Within HSE06 hybrid DFT, wurtzite-derived MgGeN₂ (temperature: 500) is found to have a lattice thermal conductivity along the most conductive direction at 500 K from the Boltzmann transport equation with HSE06 of 37.09 W/(m K), an average isotopically pure lattice thermal conductivity at 500 K (BTE, HSE06) of 37.55 W/(m K), a Γ_4ph/Γ_total of heat-carrying modes (500 K, BTE, HSE06) of 3.7 %, a phonon MFP at 50% of cumulative κL at 500 K from the HSE06 Boltzmann transport equation of 125.0 nm, a BTE-calculated a-axis lattice thermal conductivity κL at T = 500 K at the HSE06 level of 34.07 W/(m K) and a lattice thermal conductivity along the b axis at 500 K from the Boltzmann transport equation with HSE06 of 35.58 W/(m K).